First-principles data

HSE gives orthorhombic ordered Mg₀.₇₅Hg₀.₂₅S [Cmmm, orthorhombic] a calculated energy gap of 1.05 eV.
MS2 predicts that zinc-blende lanthanum nitride has a calculated energy gap of 1.36 eV.
vdW-DF2 gives trigonal LuY₂LaO₆ [P3m1, trigonal] a calculated energy gap of 3.83 eV.
GGA-PBEsol predicts that trigonal Ga₆P₂AsSb₃ [P3m1, trigonal] (uniaxial strain ε = +3.6% along [0001]) has a calculated energy gap of 0.00 eV.
TPSS predicts that trigonal Sn₂Co₂Ge [P3̄m1, trigonal] has a calculated energy gap of 0.00 eV.
HSE12+SOC gives Hf2PdN [R-3m] a calculated energy gap of 0.00 eV.
r2SCAN+D3(BJ) predicts that tetragonal B₂PAs [P4̄m2, tetragonal] (under 8 GPa) has a calculated energy gap of 1.23 eV.
GGA-PBEsol gives tetragonal BiSrBaF [P4/nmm, tetragonal] a calculated energy gap of 0.73 eV.
HISS gives rhombohedral GeBi₂SeTe₃ [R3m, rhombohedral] ((112̄0) plane strained biaxially by +2.4%) a calculated energy gap of 0.32 eV.
WC gives cubic NaKRbSb [F4̄3m, cubic] a calculated energy gap of 0.78 eV.
RS-DDH gives monoclinic LuSbI₆ [C2, monoclinic] (+2% equibiaxial strain in (001), other strain components zero) a calculated energy gap of 3.53 eV.
r2SCAN+D3(BJ) gives hexagonal Cu₃Zr₃SiGe₂ [P6̄2m, hexagonal] a calculated energy gap of 0.00 eV.
LDA predicts that Ca4N2ClI [P-6m2] (at 2 GPa) has a calculated energy gap of 2.16 eV.
LDA predicts that hexagonal GaRhMg [P6̄2m, hexagonal] has a calculated energy gap of 0.00 eV.
HSE gives CaMg7O8 [P3m1] a calculated energy gap of 4.94 eV.
GGA-PBEsol predicts that monoclinic OsRbCsO₂F₄ [Cm, monoclinic] has a calculated energy gap of 1.18 eV.